Task: estimate the ωB97M-V/C-PCM//B3LYP-D4 result for aqueous Ge-Sn scission with OH⁻ as the etching species (GeH2(OH)-SnH3 cluster for GeSn) (3 further explicit waters, etchant at 1 mol/L, direct path with no adduct) (remark: this method missed its lab check).
Answer: ΔGRC relative to isolated reactants (T = 25 °C) 12.6 kJ mol⁻¹, G_rel(TS1) for Ge-O formation, Ge-Sn scission and H transfer (T = 25 °C, separated reactants = 0) 72.7 kJ mol⁻¹, free energy at 25 °C of the bond-cleaved intermediate with a new group on the centre, relative to the isolated reactants 9.3 kJ mol⁻¹, relative Gibbs energy of TS2 (hydrogen transfer, 25 °C, separated reactants as zero) 62.1 kJ mol⁻¹ and Gibbs free energy of the product complex relative to the separated reactants at 25 °C 23.1 kJ mol⁻¹

Q: What does r2SCAN give for O-site N (NO) in m-zirconium(IV) oxide (charge -1, at a 4-fold site of O, C1 symmetry)?
A: The average distance between the defect N atom and 4 neighboring Zr atoms is 2.154 Å and the net μ_spin is 0 μ_B.

Task: estimate the HSE06 result for H_i near the a-HfO2/a-Al2O3 interface (0.8 Å into the amorphous Al2O3 from interface 2, bonded to 1 O at charge +1, bonded to 2 Hf at charge -1) (remark: one site in one model; a metastable level; the H stays a proton, with its electrons on the stack's own atoms; a charge may be bound only by the small cell; its depth differs with its charge; this method missed its lab check).
Answer: +1/0 CTL referenced to the VBM of amorphous HfO2 4.89 eV, thermodynamic transition level (+1/0), energy below the conduction band minimum of amorphous HfO2 0.66 eV, +1/0 CTL referenced to the VBM of amorphous Al2O3 4.68 eV and thermodynamic transition level (+1/0), energy below the conduction band minimum of amorphous Al2O3 0.76 eV

Task: estimate the r2SCAN on PBEsol geometries result for Ru2Al3 in the amorphous state (melt-quenched) (remark: a learned potential made the glass).
Answer: Fermi-level density of states 0.40 states/(eV atom) and energy above the I4/mmm crystal 0.303 eV/atom